Calculated properties

Formula & Space group & System & Theory & Mean in-plane tensile surface stress [N/m] \\
\hline
Nd2AlGe6 & C2/m & (001) surface, ending in 4 Ge over Al & DFT (r2SCAN) & 1.4 \\